We ran DFT (r2SCAN) on Cu_i at the 30° Sb-core Shockley partial in Ga1 Sb1 (space group F-43m, No. 216) (Burgers vector 1/6⟨112⟩, line along ⟨110⟩, glide plane (111), core structure: glide set, with its core atoms paired along the line, one defect per 17.3 Å of line) and found that its nearest-neighbor distance of Cu in bulk, q = +1 is 2.59 Å and its Löwdin partial charge of Cu in the bulk for the +1 charge state is 0.77 e.

We ran DFT (r2SCAN) on Cu substituting for Ga at a mixed (a+c) threading dislocation in Ga1 N1 (space group P6_3mc, No. 186) (b = 1/3⟨11-23⟩, line direction [0001], slip plane (1-100), lowest-energy core found, one defect every 10.4 Å along the line) and found that its nearest-neighbor distance of Cu in bulk, q = -1 is 1.96 Å, its Löwdin partial charge of Cu in the bulk for the -1 charge state is 1.23 e and its m_Hirshfeld(Cu) in the bulk, q = -1 is 0.62 μB.